First-principles data

We ran our DFT code (PBE-D3) on GeMe3(NEt2), 100 °C and found that its transition-state energy on oxide is 0.00 eV, its reaction energy on the oxide surface is -0.63 eV, its log10 of the selectivity ratio in favor of oxide is 10.7 and its log₁₀ of the exposure P·t required to coat the hole, in Pa·s is 3.68.
We ran our DFT code (PBE-D3) on CH3OBCl2 at T = 150 °C and found that its transition-state energy on oxide is 0.28 eV, its reaction energy on the oxide surface is -0.47 eV, its log10 of the selectivity ratio in favor of oxide is -4.64 and its log₁₀ of the coated fraction of the slower-reacting surface is -3.35.
We ran B3LYP-D3(BJ) on SiMe(CF3)(NMe2)2, 100 °C and found that its transition-state energy on oxide is 0.17 eV and its reaction energy on the oxide surface is -0.76 eV.
We ran B3LYP-D3(BJ) on SiMe(C(F)(F)C(F)(F)F)F(NMe2), 100 °C and found that its transition-state energy on oxide is 0.25 eV and its reaction energy on the oxide surface is -0.64 eV.
When Ge(CF)2Cl2, 130 °C is calculated with B3LYP-D3(BJ), the transition-state energy on oxide is 0.30 eV and the reaction energy on the oxide surface is 0.09 eV.
We ran our DFT code (PBE-D3) on Si(NHEt)4, 300 °C and found that its transition-state energy on oxide is -0.01 eV and its reaction energy on the oxide surface is -0.71 eV.
When the B(CH3)2(SCH3) precursor at a process temperature of 450 °C is calculated with B3LYP-D3(BJ), the transition-state energy on oxide is 0.42 eV and the reaction energy on the oxide surface is -0.55 eV.
When SiH3N(CH3)2 at a temperature of 200 °C is calculated with B3LYP-D3(BJ), the transition-state energy on oxide is 0.21 eV and the reaction energy on the oxide surface is -0.63 eV.
We ran B3LYP-D3(BJ) on 3DMAS at 120 °C and found that its transition-state energy on oxide is 0.24 eV and its reaction energy on the oxide surface is -0.83 eV.
When SiMe3(OiPr), 220 °C is calculated with B3LYP-D3(BJ), the transition-state energy on oxide is 0.98 eV and the reaction energy on the oxide surface is -0.29 eV.
We ran our DFT code (PBE-D3) on chloro(methyl)(trifluoromethyl)borane at 200 °C and found that its transition-state energy on oxide is -0.03 eV, its reaction energy on the oxide surface is -0.50 eV and its log10 of the selectivity ratio in favor of oxide is -2.39.
When B(CC(F)(F)F)Cl₂ (T = 100 °C) is calculated with our DFT code (PBE-D3), the transition-state energy on oxide is 0.11 eV, the reaction energy on the oxide surface is -0.60 eV and the log10 of the selectivity ratio in favor of oxide is -4.98.
We ran our DFT code (PBE-D3) on BCl₃ at T = 120 °C and found that its transition-state energy on oxide is 0.21 eV, its reaction energy on the oxide surface is -0.57 eV, its log10 of the selectivity ratio in favor of oxide is -4.25 and its log₁₀ of the exposure P·t required to coat the hole, in Pa·s is 1.32.
When BMeCl2, 150 °C is calculated with PySCF (B3LYP, small basis), the transition-state energy on oxide is 0.40 eV, the reaction energy on the oxide surface is -0.47 eV, the log10 of the selectivity ratio in favor of oxide is -2.00 and the log₁₀ of the coated fraction of the slower-reacting surface is -1.52.